DFT results

formula & symmetry & system & method & remark & result \\
\hline
aqueous-phase reaction of HF with Si(SiH₃)₃-SiH₃ (Si cluster model) that breaks the Si-Si bond & - & associative attack at 1 molar etchant, with 3 more water molecules included explicitly & LC-ωPBE-D3(BJ)/SMD//B3LYP-D4 & this method missed its lab check & Gibbs energy of activation at 25 °C taken as the largest increase from the reactants or any preceding minimum 156.8 kJ/mol; lg(k/s⁻¹) per bond from Eyring theory at 25 °C and c(etchant) = 1 mol/L -14.7 \\
Si₂H₆ on Si₀.₅Ge₀.₅(100)-(2×1):H, one H on every dimer atom & - & coverage 0.82 × 10¹⁴ cm⁻², molecular state & ωB97M-V//r²SCAN+rVV10 & not checked against measurements; one random arrangement of the alloy & energy of adsorption, negative when adsorption is favorable -0.50 eV \\
free pair of neutral krypton and palladium atoms & - & pair energy minus the sum of the isolated-atom energies, lowest state found & scalar-relativistic r²SCAN & not checked against measurements & pair potential V(r) at r = 0.3 Å 10031.5 eV; pair potential V(r) at r = 0.35 Å 6768.2 eV; pair potential V(r) at r = 0.4 Å 4803.4 eV; pair potential V(r) at r = 0.45 Å 3396.5 eV; pair potential V(r) at r = 0.5 Å 2429.2 eV; pair potential V(r) at r = 0.6 Å 1350.4 eV \\
InGaZnO4 & P2/m & vacancy of In next to a vacancy of O, with its cations ordered, on the In site with 6 O neighbours at a mean 2.19 Å and the O site with 3 In + 1 Zn neighbours at a mean 2.12 Å, net spin 1 μB at charge 0 and 0 μB at charge -1 & HISS & such values missed their lab check & vertical transition energy for radiative electron capture, initial charge state 0 0.98 eV; E_abs for electron photoemission to the conduction band from q = -1 (vertical) 3.61 eV; vertical emission energy for radiative hole capture at charge state -1 0.43 eV; E_opt (vertical), hole photoionization to the valence band from charge 0 3.07 eV \\
amorphous SiO₂ surface carrying 4.1 × 10¹⁴ OH/cm² & - & band of the N-C stretch of CH3 bonded to N (mixed with the C-C stretch of CH3 bonded to C; the lower in wavenumber of 2 such; 2 modes per cell) at the reacting site before the step O-H* + O-Hf(NEtMe)3* → (O)2Hf(NEtMe)2* + HNEtMe (earlier: Hf(NEtMe)4 binds at O-H and loses NEtMe as HNEtMe), 1.5 nm² per periodic cell & DFT (PBEsol) & not checked against measurements; one small patch, and a learned potential made the glass & absolute IR intensity A per cell (E-field perpendicular to the surface) 26 km/mol \\
loss of a C atom from CHC* to the Si-terminated Mo₅Si₃(110) surface, leaving CH* + C* & - & - & RPBE//rev-vdW-DF2 & the barrier may be far too high, as the path may not begin at the reactant's lowest pose & E_TS − E_IS, with the adsorbed reactant as initial state 1.64 eV \\
germanium (Ge) & No. 194 & substitutional Sn on the Ge site at the I3 (T2) (0001) stacking fault, net charge 0 e & r²SCAN (VASP) & not checked against measurements & segregation energy at the site closest to the fault plane (negative = bound) 0.010 eV \\
m-hafnium dioxide & - & B_Hf center, spin-polarized, total moment 1 μB at charge state 0 and 0 μB at charge state -1 & HISS + one-dimensional multiphonon theory with HSE06 coupling & it has rearranged away from the named sites; the host also self-traps holes; near or past the s-wave limit, so it only shows fast capture; such values missed their lab check badly, and real capture can be far faster & direct nonradiative multiphonon hole capture cross section at T = 300 K, initial charge state -1 2.6e-13 cm² \\